Computed values

ZnBeSe2 [Pmc21] (carriers: holes) was studied in a model fitted to full electron-phonon transport (PBEsol, on bands fitted to HSE06's, with spin-orbit coupling), where its best power factor with holes, as a mean over directions, by a model fitted to full matrix elements equals 6.6 μW/(cm K²).